Calculated properties

| crystal | symmetry | case | theory | remark | result |
|---|---|---|---|---|---|
| WNiSi | - | (001) film, about 10 Å thick (on the ordered crystal's own axes), with Ti for the outermost W | HSEsol | - | electronic DOS in a window of about ±0.2 eV centered on the Fermi energy 0.545 states/eV per atom |
| WMoS3Te | R3m | neutral tellurium on the molybdenum site (Te_Mo), 54-atom cell | HSE06+D3(BJ) | doubtful: the moment doesn't fit the electron count, so bands are partly filled on this k-mesh | theoretical max. energy gap near EF 0.213 eV; theoretical ε(lowest unoccupied) − ε(highest occupied) 0.000 eV; net magnetic moment of the simulation cell (spin only) 1 μ_B; highest spin magnetic moment among all atomic sites 0.187 μ_B |
| (110)-oriented LaAgInGa surface | F-43m | 12.6 Å film | r2SCAN+rVV10 | - | E_surf 0.9 J/m² |
| Co6BPb2 | Fm-3m | - | MACE-MPA-0 (machine-learned potential) | - | volume 13 Å³ per atom |